r2SCAN predicts that Ti4AlSiN2 (space group P-6m2) has a shear modulus μ of 127 GPa, a modulus of elasticity of 307 GPa, a lateral contraction ratio ν of 0.21, a mass per unit volume of 4.50 g/cm³, a bulk modulus of 178 GPa and a universal anisotropy index A^U of 0.11.

r2SCAN+rVV10 predicts that Ni2VTe3 (space group P21/m) has a shear modulus μ of 20.3 GPa, a modulus of elasticity of 50.9 GPa, a lateral contraction ratio ν of 0.25, a mass per unit volume of 6.95 g/cm³, a bulk modulus of 30.2 GPa and a universal anisotropy index A^U of 2.4.

r2SCAN gives Ni3Zn2Si (space group Cmmm) a shear modulus μ of 46.3 GPa, a modulus of elasticity of 128 GPa, a lateral contraction ratio ν of 0.38, a mass per unit volume of 8.17 g/cm³, a bulk modulus of 175 GPa and a universal anisotropy index A^U of 12.

r2SCAN+U gives CaTiO(PO4) (space group C2/c) a shear modulus μ of 38.8 GPa, a modulus of elasticity of 105 GPa, a lateral contraction ratio ν of 0.35, a mass per unit volume of 3.51 g/cm³, a bulk modulus of 111 GPa and a universal anisotropy index A^U of 9.5.

r2SCAN+rVV10 gives Sr2Au2SbAs (space group P-6m2) a shear modulus μ of 34.0 GPa, a modulus of elasticity of 86.0 GPa, a lateral contraction ratio ν of 0.27, a mass per unit volume of 8.13 g/cm³, a bulk modulus of 56.1 GPa and a universal anisotropy index A^U of 0.51.

r2SCAN+U predicts that Ag2Mn(BO3)2 (space group R-3) has a shear modulus μ of 39.2 GPa, a modulus of elasticity of 107 GPa, a lateral contraction ratio ν of 0.36, a mass per unit volume of 5.57 g/cm³, a bulk modulus of 126 GPa and a universal anisotropy index A^U of 4.8.

r2SCAN+rVV10 gives TaNbCSe2 (space group P3m1) a shear modulus μ of 48.6 GPa, a modulus of elasticity of 119 GPa, a lateral contraction ratio ν of 0.22, a mass per unit volume of 8.51 g/cm³, a bulk modulus of 56.5 GPa and a universal anisotropy index A^U of 4.8.

r2SCAN predicts that La2Pd4Ge3As (space group P-4m2) has a shear modulus μ of 31.2 GPa, a modulus of elasticity of 85.9 GPa, a lateral contraction ratio ν of 0.38, a mass per unit volume of 8.44 g/cm³, a bulk modulus of 114 GPa and a universal anisotropy index A^U of 0.26.